triclinic ZnVO₃ in P1̄ by DFT-HSE06 => total magnetic moment per atom 0.20 Bohr magnetons per atom